Simulation summary

HfVS4 [P-3m1, trigonal], Nb-on-vanadium substitution, 1 in 4 | rev-vdW-DF2 | substitutional energy -0.78 eV